{"formula": "amorphous In-Zn mixed oxide with a molar In-to-Zn ratio of 1:2", "case": "O atom (bonded to 4 Zn; 2.92 Å from the defect) at interstitial H (charge -1; as H on metal; nearest metals Zn at 1.6 Å, In at 2.2 Å, Zn at 2.4 Å, In at 3.1 Å and Zn at 3.1 Å)", "xc": "r²SCAN", "remark": "such values missed their lab check; a learned potential made the glass; usually not the lowest form at this charge", "NQCC C_Q for ¹⁷O [MHz]": -1.57, "quadrupolar asymmetry": 0.77}
{"formula": "amorphous In-Ga mixed oxide with a molar In-to-Ga ratio of 1:5", "case": "O atom (bonded to 3 Ga; 2.65 Å from the defect) at an O vacancy holding two H (charge 0; as two H on metals; the missing O was bonded to 3 Ga; nearest metals Ga at 1.9 Å, Ga at 1.9 Å, Ga at 2.1 Å, Ga at 3.1 Å and Ga at 3.6 Å)", "xc": "LAK on r2SCAN geometries", "remark": "such values missed their lab check; a learned potential made the glass", "NQCC C_Q for ¹⁷O [MHz]": 5.18}
{"formula": "non-crystalline In–Ga–Zn oxide with [In]:[Ga]:[Zn] = 2:1:3", "case": "O atom (bonded to 2 In and 2 Zn at 2.05 to 2.16 Å), non-defective cell, melt-quench realization 4", "xc": "r²SCAN", "remark": "such values missed their lab check; a learned potential made the glass", "NQCC C_Q for ¹⁷O [MHz]": 1.34, "quadrupolar asymmetry": 0.33}
{"formula": "amorphous In-Ga-Zn oxide (In:Ga:Zn = 2:3:1)", "case": "O atom (bonded to 1 In and 2 Zn; 3.02 Å from the defect) at an O vacancy holding one H (charge -1; as H on metal; the missing O was bonded to 1 In, 1 Ga and 2 Zn; nearest metals Zn at 1.8 Å, Zn at 1.9 Å, Ga at 2.1 Å, In at 2.4 Å and In at 3.4 Å)", "xc": "LAK on r2SCAN geometries", "remark": "such values missed their lab check; a learned potential made the glass; metals trap two of the electrons, and in HSE06 such forms are almost never as stable as charge +1", "NQCC C_Q for ¹⁷O [MHz]": 2.96}
{"formula": "non-crystalline In–Ga–Zn oxide with [In]:[Ga]:[Zn] = 4:1:1", "case": "O atom (bonded to 2 In, 1 Ga and 1 Zn; 2.45 Å from the defect) at an O vacancy (charge +2; the missing O was bonded to 4 In; nearest metals In at 2.0 Å, In at 2.6 Å, In at 2.6 Å, In at 2.7 Å and In at 3.6 Å)", "xc": "LAK on r2SCAN geometries", "remark": "such values missed their lab check; a learned potential made the glass; includes a lasting rearrangement of the glass", "NQCC C_Q for ¹⁷O [MHz]": 4.31}
{"formula": "a-InGaZnO₄ cooled at a rate of 3 × 10¹² K/s", "case": "O atom (bonded to 1 In, 1 Ga and 2 Zn; to 1 In and 2 Zn without the defect; 3.61 Å from the defect) at interstitial H (charge +1; as a hydroxyl; nearest metals Ga at 2.3 Å, Ga at 2.6 Å, In at 2.8 Å, Zn at 2.9 Å and In at 3.0 Å)", "xc": "r²SCAN", "remark": "such values missed their lab check; a learned potential made the glass; includes a lasting rearrangement of the glass", "NQCC C_Q for ¹⁷O [MHz]": 2.20, "quadrupolar asymmetry": 0.23}
{"formula": "non-crystalline Ga₂O₃", "case": "O atom (bonded to 3 Ga; 3.43 Å from the defect) at an O vacancy with one H 2.6 Å away (charge -1; as H on metal; the missing O was bonded to 4 Ga; the metals nearest to the vacant site are Ga at 1.5 Å, Ga at 1.8 Å, Ga at 2.3 Å, Ga at 2.3 Å and Ga at 3.3 Å)", "xc": "LAK on r2SCAN geometries", "remark": "such values missed their lab check; a learned potential made the glass; metals trap two of the electrons", "NQCC C_Q for ¹⁷O [MHz]": 5.26}
{"formula": "non-crystalline In₂O₃", "case": "O atom (bonded to 3 In; 3.03 Å from the defect) at an O vacancy (charge 0; the missing O was bonded to 3 In; nearest metals In at 1.9 Å, In at 2.0 Å, In at 2.3 Å, In at 2.5 Å and In at 3.4 Å)", "xc": "LAK on r2SCAN geometries", "remark": "such values missed their lab check; a learned potential made the glass; it may ionize in a larger cell; includes a lasting rearrangement of the glass", "NQCC C_Q for ¹⁷O [MHz]": 3.65}
{"formula": "non-crystalline In–Ga–Zn oxide with [In]:[Ga]:[Zn] = 3:2:1", "case": "O atom (bonded to 2 Ga and 1 Zn at 1.83 to 1.96 Å), non-defective cell, melt-quench realization 5", "xc": "r²SCAN", "remark": "such values missed their lab check; a learned potential made the glass", "NQCC C_Q for ¹⁷O [MHz]": 4.09, "quadrupolar asymmetry": 0.34}
{"formula": "amorphous Ga-Zn mixed oxide with a molar Ga-to-Zn ratio of 1:5", "case": "O atom (bonded to 1 Ga and 3 Zn at 1.93 to 2.07 Å), non-defective cell, melt-quench realization 6", "xc": "HSE06 on r2SCAN geometries", "remark": "such values missed their lab check; a learned potential made the glass", "NQCC C_Q for ¹⁷O [MHz]": 2.52}
{"formula": "amorphous In-Zn mixed oxide with a molar In-to-Zn ratio of 1:3", "case": "O atom (bonded to 3 In and 1 Zn at 2.03 to 2.27 Å), non-defective cell, melt-quench realization 5", "xc": "r²SCAN", "remark": "such values missed their lab check; a learned potential made the glass", "NQCC C_Q for ¹⁷O [MHz]": 1.63, "quadrupolar asymmetry": 0.20}
{"formula": "amorphous In-Ga oxide (In:Ga = 1:2)", "case": "O atom (neighbours Ga at 1.87 Å (which has 4 O), Ga at 2.02 Å (3 O), In at 2.10 Å (5 O), In at 2.34 Å (6 O); 2.65 Å from the defect) at an O vacancy holding two H (charge 0; as two H on metals; the missing O was bonded to 2 Ga; nearest metals Ga at 1.7 Å, Ga at 1.9 Å, Ga at 2.6 Å, In at 3.4 Å and In at 3.5 Å)", "xc": "HSE06 on r2SCAN geometries", "remark": "such values missed their lab check; a learned potential made the glass; includes a lasting rearrangement of the glass", "NQCC C_Q for ¹⁷O [MHz]": 3.26, "quadrupolar asymmetry": 0.59}